DFT results

GGA-PBEsol gives an oxygen substitutional on fluorine in rhombohedral FrRhF6 (francium rhodium fluoride) [R-3] (site fraction 1/18) an energy of substitution of 2.02 eV. HSE06+D3 gives a two-dimensional (2D) nanosheet of rhombohedral HfS2 (hafnium disulfide) [R-3m] (1 monolayer) an ionization energy of 7.01 eV. MACE-MPA-0 (machine-learned potential) predicts that the (110) face of orthorhombic Co2PtCu2 intermetallic [Immm] (d_slab = 8.4 Å) has a γ_surf of 1.52 J/m2. r2SCAN meta-GGA predicts that a cesium substitutional on barium (14-fold site) in hexagonal Ba5Bi3 intermetallic [P6_3/mcm] (site fraction 1/20) has an energy of substitution of 0.71 eV. GGA-PBEsol predicts that rhombohedral ScYCS [R3m] has a V/N of 16.5 Å³ per atom. GGA-PBEsol gives a neutral hydrogen monovacancy (site 4 of 4) in a sheet of CuC3NH4I (40-atom supercell) a total spin moment m_s of the cell of 1 μB and a maximum atom-resolved spin moment of 0.117 μB. HSEsol gives the (010) face of monoclinic LiMnF4 (lithium manganese fluoride) [P2_1/c] (d_slab = 4.6 Å) a net magnetic moment μ of 0.67 μB/atom. HSE06 hybrid DFT gives a two-dimensional (2D) nanosheet of tetragonal FeCuO (iron copper oxide) [P4/nmm] (2-layer) (remark: not the ground state; doubtful) a WF of 3.95 eV. r2SCAN meta-GGA gives the (100) face of tetragonal Ta2WB2 (tantalum tungsten boride) [P4/mbm] (d_slab = 9.1 Å) a D(E) averaged from about 0.2 eV below to about 0.2 eV above E_F of 0.468 states/eV per atom. HSEsol+SOC predicts that rhombohedral Ga3InPAs3(11-20) [R3m] (d_slab = 8.1 Å) (remark: doubtful: it includes the strain energy of another functional's geometry) has a γ_surf of 0.68 J/m2. GGA-PBEsol gives rhombohedral PbCO3 (lead carbonate) [R32] a directionally averaged hole effective mass (harmonic mean) of 2.174 m₀. r2SCAN meta-GGA predicts that a tin substitutional on niobium in rhombohedral CsNbCl6 (cesium hexachloroniobate(V)) [R-3m] (site fraction 1/4) has a lattice parameter along the a axis of 6.924 Å, a c of 18.89 Å, an average bond length at the dopant site (6 nearest neighbors) of 2.439 Å and a lattice volume change on a per-atom basis of 0.121 %. PET-OMat-S (machine-learned potential) gives an antimony substitutional on selenium (next to 1 Cd and 3 Hg) in trigonal HgCd2SSe2 [P3m1] (site fraction 1/8) an energy of substitution of 1.31 eV. r²SCAN+SOC predicts that rhombohedral WRu3Ge4 (tungsten ruthenium germanide) [R3] has a D(E) averaged from about 0.4 eV below to about 0.4 eV above E_F of 0.575 states/eV per atom. HSE06 hybrid DFT predicts that the (11-20) surface of LiVSe2 [R3m] (6.7 Å film) has a γ_surf of 0.64 J/m2. r2SCAN meta-GGA gives tetragonal RhLaPF(101) [P4/nmm] (d_slab = 10.7 Å) an avg. NN distance r_NN of 2.401 Å, a vertical distance between the film's topmost and bottommost nuclei of 10.03 Å and a closest atom–atom distance of 2.205 Å.